Calculated properties

Crystal  Case  Method  Remark  C_Q (e²qQ/h) of ¹⁷O [MHz]
amorphous InGaZnO4 of low density (5.24 g/cm³)  O atom (bonded to 2 In and 2 Zn; 2.84 Å from the defect) at interstitial H (charge -1; as H on metal; nearest metals In at 1.8 Å, In at 1.9 Å, Zn at 2.8 Å, Zn at 3.0 Å and Zn at 3.3 Å)  LAK on r²SCAN geometries  such values missed their lab check; a learned potential made the glass; usually not the lowest form at this charge; includes a lasting rearrangement of the glass  2.18
a-In–Ga–Zn–O with cation ratio In:Ga:Zn = 1:3:2  O atom (bonded to 1 In, 1 Ga and 1 Zn; 2.62 Å from the defect) at an O vacancy holding two H (charge 0; as two H on metals; the missing O was bonded to 2 Ga and 1 Zn; nearest metals Ga at 1.9 Å, Ga at 2.0 Å, Zn at 2.2 Å, Ga at 3.1 Å and Ga at 3.2 Å)  HSE06 on r²SCAN geometries  such values missed their lab check; a learned potential made the glass  5.08